* magnesium monoxide (MgO) [Fm-3m], palladium atom occupying a magnesium lattice site (PdMg), charge +1, spin 1/2, about D4h symmetry, nucleus: Mg with 6 O at 2.07 to 2.20 Å, 4.24 Å from the atom with the most spin, mean of 4 alike: PBEsol on HSE06 geometries (remark: the isotropic part lacks core polarization) isotropic ²⁵Mg hyperfine coupling a -0.70 MHz, axial ²⁵Mg hyperfine coupling b (A∥ = a + 2b) -0.11 MHz